formula, space group, theory, volume [Å³ per atom]
Ca2YBiO6, P21/c, DFT (r2SCAN), 13.8
Fe17O18, P-1, r²SCAN+U, 10.3